Computed values

crystal & functional & remark & reactant Zn-P distance to the leaving group [Å] & total Mayer-Wiberg bond order to the leaving ligand & q$_{Bader}$(LG), reactant (LG = leaving group) [e] & electronic dissociation energy to unrelaxed fragments [kJ mol⁻¹] \\
\hline
gas-phase reaction ZnMe2(PH3) → ZnMe2 + PH3 & PBE0-D3(BJ) & a ligand is only loosely held & 3.104 & 0.04 & 0.03 & 16 \\